Within r2SCAN, Sr5Pd6P6 (space group Pmma) is found to have an average Bader charge of Sr of 1.43 e, an average Bader charge of Pd of -0.44 e and an average Bader charge of P of -0.75 e. Within r2SCAN+rVV10, Fr2NaI (space group P4/mmm) is found to have an average Bader charge of Fr of 0.63 e, an average Bader charge of Na of -0.40 e and an average Bader charge of I of -0.86 e. Within r2SCAN, Mg2ZnSn (space group P4/mmm) is found to have an average Bader charge of Mg of 1.49 e, an average Bader charge of Zn of -1.05 e and an average Bader charge of Sn of -1.94 e. Within r2SCAN, Cs2NaCuF6 (space group Fm-3m) is found to have an average Bader charge of Cs of 0.92 e, an average Bader charge of Na of 0.92 e, an average Bader charge of Cu of 1.74 e and an average Bader charge of F of -0.75 e.